{"formula": "tetragonal Zn2Pb3Te5", "sg": "I-4m2, tetragonal", "xc": "r²SCAN+rVV10", "energy of formation [eV per atom]": -0.26}